Crystal  Space group  System  Theory  Remark  Result
K4MnGa3O8(OH)4  #1  -  r2SCAN  -  volume 13.9 A^3/atom
InCrO3  R3c  -  HSE06  -  calculated minimum direct energy gap 3.70 eV; calculated E_g^SOC 3.55 eV
LaPd2VO6  #2  -  r2SCAN  -  volume 14.3 A^3/atom
Mo4Si  #166  -  r2SCAN  -  density 9.21 g/cm³; E_compound − E_competing phases 113 meV atom⁻¹; cohesive energy per atom 5.59 eV per atom; DOS(E_F) 0.49 per eV per atom
Ba3YN3  #36  -  r²SCAN+rVV10  -  density 5.65 g/cm³; E_compound − E_competing phases 79 meV atom⁻¹; cohesive energy per atom 4.62 eV per atom
Fe2HfSe4  #12  -  r²SCAN+U+rVV10  -  maximum magnetic moment on an individual atom 3.37 μ_B; net magnetization 0.00 T; energy of the lowest non-ferromagnetic order relative to the ferromagnetic state -149 meV per magnetic atom
Y2CoSnO6  #11  -  r²SCAN+U+rVV10  -  density 6.26 g/cm³; E_compound − E_competing phases 41 meV atom⁻¹
BaFeN  #63  -  r2SCAN  not an altermagnet  maximum spin polarization of the current over all directions 0.00 %; maximum altermagnetic spin splitting 0.00 eV; average altermagnetic (AM) splitting of opposite-spin bands 0.000 eV
LiNi5CoO8  #71  -  r²SCAN+U  -  bulk elastic modulus 176 GPa
UCo2B  #63  -  r2SCAN  -  bulk elastic modulus 169 GPa
TaAs2  C2/m  -  r2SCAN  -  heat of formation -0.54 eV per atom
Cu2GeO5  #15  -  r2SCAN  -  maximum magnetic moment on an individual atom 0.93 μ_B; net magnetization 0.00 T; energy of the lowest non-ferromagnetic order relative to the ferromagnetic state -58 meV per magnetic atom
NbCrPt5  #38  -  r2SCAN  -  volume 15.2 A^3/atom
Y2RuO6  #5  -  r2SCAN  -  volume 12.9 A^3/atom
Co3In3P4  #11  -  r²SCAN+rVV10  the magnetic order is undecided  magnetic moment 0.00 Bohr magnetons per atom
TiVCoRuAs2  #11  double counting: fixed, bands: pbesol, kelvin: 600  PBEsol+DMFT at 600 K with a fixed double counting  -  share of the density of states projected onto magnetic ions at the poorer gap edge in dynamical mean-field theory (0 if there is no gap or a wide band sets it) 0.00 %
Bi2Se3  P21/m  -  G0W0 from r²SCAN (with r²SCAN's spin-orbit coupling added)  -  calculated lowest direct G₀W₀ quasiparticle gap including SOC 0.92 eV; calculated offset of the smallest direct gap above the band gap in G0W0 with SOC 0.10 eV
In2MoO5  #9  -  r²SCAN+U  the magnetic order is undecided  magnetic moment 0.25 Bohr magnetons per atom
NiPd6Te  Fm-3m  -  PBEsol  the magnetic order is undecided  maximum magnetic moment on an individual atom 0.56 μ_B; net magnetization 0.08 T; absolute spin polarisation at the Fermi level 37 %; energy of the lowest non-ferromagnetic order relative to the ferromagnetic state 3 meV per magnetic atom
Co2SnBr6  I4mm  (100) surface  r²SCAN+rVV10  -  surface formation energy 0.16 J/m²
AgGaGe2As4  I-4  start: HSE06  G0W0 from HSE06 with spin-orbit coupling  -  G0W0 class margin 0.13 eV; signed inversion gap at the G0W0 level (negative when bands are inverted) 0.13 eV
SrMn7O8  #156  -  r²SCAN+U  -  heat of formation -2.06 eV per atom
Zr3Co3GeSi2  #189  -  r2SCAN  -  maximum magnetic moment on an individual atom 1.31 μ_B; net magnetization 0.00 T; absolute spin polarisation at the Fermi level 0.00 %; energy of the lowest non-ferromagnetic order relative to the ferromagnetic state -52 meV per magnetic atom
Sr2ZnSeO6  R-3m  -  r2SCAN  -  heat of formation -1.97 eV per atom
NbTeF2  #2  -  r²SCAN+rVV10  -  density 5.74 g/cm³; E_compound − E_competing phases 112 meV atom⁻¹; cohesive energy per atom 4.90 eV per atom; DOS(E_F) 0.23 per eV per atom
ZrOSe  #166  without spin polarization  r²SCAN+rVV10  -  heat of formation -2.63 eV per atom
Pd2O3 (palladium sesquioxide)  #65  -  r2SCAN  -  density 7.62 g/cm³; cohesive energy per atom 3.85 eV per atom; DOS(E_F) 0.296 per eV per atom
Cu3FeRh4O9  #160  -  r²SCAN+U  -  calculated VBM–CBM gap 0.96 eV
Nb3V2Mn7  #160  -  r2SCAN  -  shear modulus μ 92 GPa; elastic modulus (E) 219 GPa
ZnAl2SnO6  #4  -  r²SCAN+rVV10  -  magnetic moment 0.00 Bohr magnetons per atom
BaCoInO4  P21/m  -  r²SCAN+U  -  volume 15.9 A^3/atom
Mn2Au2Te  #119  -  r²SCAN+rVV10  the magnetic order is undecided  maximum magnetic moment on an individual atom 4.40 μ_B; net magnetization 0.00 T; absolute spin polarisation at the Fermi level 0.00 %; energy of the lowest non-ferromagnetic order relative to the ferromagnetic state -56 meV per magnetic atom